Calculated properties

With r²SCAN+U, we obtain for Co5Sr6O15 (C2) a conduction-band effective mass at 2° from the a axis of 16 m₀.

With r2SCAN, we obtain for Ni2La2Ge (Immm) a La 5d partial density of states at the Fermi level per eV per La atom of 0.41, a La 4f partial density of states at the Fermi level per eV per La atom of 0.047, a Ni 3d partial density of states at the Fermi level per eV per Ni atom of 0.25, a Ge 4s partial density of states at the Fermi level per eV per Ge atom of 0.015 and a Ge 4p partial density of states at the Fermi level per eV per Ge atom of 0.18.